First-principles data

Ca2Zr3O8 (space group C2/m), start: r²SCAN by G0W0 from r2SCAN → least direct gap by G0W0 from r2SCAN 6.25 eV, excess of the least direct gap over the band gap by G0W0 from r2SCAN 0.10 eV